Computed values

r2SCAN-D4//ωB97X-D3(BJ) run on gas-phase dissociative ionization e⁻ + Ga(vinyl)3 → Ga(vinyl)2 + C2H3⁺ + 2 e⁻ (remark: not checked against measurements) finished: thermodynamic threshold energy at 0 K = 12.14 eV
r2SCAN-D4//ωB97X-D3(BJ) run on dissociative electron attachment to gas-phase HfF4 yielding F⁻ and HfF3 (remark: not checked against measurements) finished: thermodynamic threshold energy at 0 K = 3.62 eV
B2GP-PLYP-D3(BJ)//ωB97X-D3(BJ) run on Br atom elimination from RuCl3Br upon gas-phase electron capture to leave the RuCl3⁻ anion (remark: not checked against measurements; a ground state's spin is unsure) finished: thermodynamic threshold energy at 0 K = -1.43 eV
CCSD(T)//ωB97X-D3(BJ) run on dissociative electron attachment to gas-phase TeOF3 yielding O⁻ and TeF3 (remark: not checked against measurements) finished: thermodynamic threshold energy at 0 K = 1.60 eV
PBE0-D3(BJ)//ωB97X-D3(BJ) run on dipolar dissociation (DD) channel e⁻ + HfF4(NH3) → F⁻ + [HfF3(NH3)]⁺ + e⁻ (gas phase) (remark: not checked against measurements) finished: thermodynamic threshold energy at 0 K = 9.48 eV
ωB97M-V//ωB97X-D3(BJ) run on F atom elimination from SeOF3 upon gas-phase electron capture to leave the SeOF2⁻ anion (remark: not checked against measurements) finished: thermodynamic threshold energy at 0 K = -1.16 eV
ωB97M-V//ωB97X-D3(BJ) run on gas-phase dissociative ionization e⁻ + GaCl(OMe) → Ga(OMe)⁺ + Cl + 2 e⁻ (remark: not checked against measurements) finished: thermodynamic threshold energy at 0 K = 10.99 eV
CCSD(T)//ωB97X-D3(BJ) run on gas-phase dissociative ionization e⁻ + VO(OMe)2 → VO(OMe) + OCH3⁺ (rearranged) + 2 e⁻ (remark: not checked against measurements; some of this molecule's thresholds have a large triples correction) finished: thermodynamic threshold energy at 0 K = 11.80 eV
r2SCAN-D4//ωB97X-D3(BJ) run on F atom elimination from InFBr2 upon gas-phase electron capture to leave the InBr2⁻ anion (remark: not checked against measurements) finished: thermodynamic threshold energy at 0 K = 1.21 eV
B2GP-PLYP-D3(BJ)//ωB97X-D3(BJ) run on gas-phase ion-pair process e⁻ + Fe(CO)(NO) → Fe(CO)⁺ + NO⁻ + e⁻ (remark: not checked against measurements) finished: thermodynamic threshold energy at 0 K = 8.05 eV
r2SCAN-D4//ωB97X-D3(BJ) run on the gas-phase dissociative ionization e⁻ + AlH2(hmds) → AlH2⁺ + hmds + 2 e⁻, hmds: bis(trimethylsilyl)amido (remark: not checked against measurements) finished: thermodynamic threshold energy at 0 K = 11.77 eV
PBE0-D3(BJ)//ωB97X-D3(BJ) run on gas-phase dissociative ionization e⁻ + As(OEt)3 → As(OEt)2 + OEt⁺ (rearranged) + 2 e⁻ (remark: not checked against measurements) finished: thermodynamic threshold energy at 0 K = 9.50 eV
PBE0-D3(BJ)//ωB97X-D3(BJ) run on NF + O⁺ + 2e⁻ channel in the electron ionization of gas-phase FNO (remark: not checked against measurements) finished: thermodynamic threshold energy at 0 K = 19.44 eV
ωB97M-V//ωB97X-D3(BJ) run on dissociative electron attachment to gas-phase MoO(NH2)2 yielding O⁻ and Mo(NH2)2 (remark: not checked against measurements; a ground state's spin is unsure) finished: thermodynamic threshold energy at 0 K = 5.06 eV
r2SCAN-D4//ωB97X-D3(BJ) run on the gas-phase dissociative electron attachment e⁻ + Nb(O)Me2 → NbMe2 + O⁻ (remark: not checked against measurements) finished: thermodynamic threshold energy at 0 K = 6.35 eV
B2GP-PLYP-D3(BJ)//ωB97X-D3(BJ) run on Cl atom elimination from Si2H5Cl upon gas-phase electron capture to leave the Si2H5⁻ anion, parent molecule: chlorodisilane (remark: not checked against measurements) finished: thermodynamic threshold energy at 0 K = 2.78 eV